Task: estimate the r2SCAN+rVV10 result for monoclinic Na2Mn3O4 in C2/m, No. 12.
Answer: ΔEf -1.74 eV per atom